compound  space group  theory  remark  net spin moment [μB per atom]
zinc thiogallate  P-1  DFT-r2SCAN  -  0.00
gallium antimonate  P2_12_12  r2SCAN+rVV10  -  0.00
Ga3N2  Pm  DFT-r2SCAN  -  0.00
Y2Fe3Si4  Cmcm  DFT-r2SCAN  the magnetic order is undecided  0.00
CrIr2O7  P4/nmm  r2SCAN+rVV10  the magnetic order is undecided  0.00
GaSi3N5  P6_3/mmc  DFT-r2SCAN  -  0.00
Au2Ir2Te5  P2_1/m  r2SCAN+rVV10  -  0.00
TiTa3C  P2/m  DFT-r2SCAN  the magnetic order is undecided  0.03
Al3NbO6  P-1  DFT-r2SCAN  -  0.00
c-Zr3N4  I-43d  DFT-r2SCAN  -  0.00
Al2MoTe4  R-3m  r2SCAN+rVV10  the magnetic order is undecided  0.00
TaSn  P4/m  DFT-r2SCAN  -  0.00
Ti3CdC2 MAX phase  -  DFT-r2SCAN  -  0.00
Co3Rh4ZnAl4  P4/mmm  DFT-r2SCAN  the magnetic order is undecided  0.00
Nd2PdPb  P21/m  DFT-r2SCAN  4f moments left out  0.00
BeMo2O4  Fd-3m  r2SCAN+U  -  0.86